Calculated properties

When tetragonal SnTiPb2O6 [P4/mmm, #123] (at 15 GPa) is calculated with r2SCAN meta-GGA, the calculated energy gap is 2.13 eV. We ran HSE03 on zinc metasilicate ilmenite and found that its calculated energy gap is 5.60 eV.